Computed values

Within HSE06, an oxygen divacancy in rhombohedral perovskite LaAlO₃ (in its lowest form at each charge) (remark: not checked against measurements) is found to have a (+/0) donor level above the valence band of 3.94 eV.

An O atom (bonded to 1 In and 2 Ga; 3.60 Å from the defect) at an O vacancy holding one H (charge -1; as H on metal; the missing O was bonded to 1 In, 1 Ga and 1 Zn; nearest metals In at 2.0 Å, Zn at 2.1 Å, Ga at 2.6 Å, Ga at 3.2 Å and Zn at 3.5 Å) in amorphous 1:2:1 indium-gallium-zinc oxide was studied in r2SCAN (remark: not checked against measurements; a learned potential made the glass; metals trap two of the electrons, and in HSE06 such forms are almost never as stable as charge +1; includes a lasting rearrangement of the glass; without the cell's charged background, about 0.2 eV higher per unit of positive charge; with the core hole its sign may differ), where its O 1s XPS binding energy shift (initial-state approximation) referenced to the mean of all O sites in the defect-free film equals -0.08 eV and its O 1s BE shift (initial state only, same atom, defective minus pristine) equals -0.15 eV.